HSE06 run on F2La3O4Rb in P-3m1 finished: calculated energy band gap = 4.81 eV
HSE06 run on B2CsFO3 in P3 finished: calculated energy band gap = 6.38 eV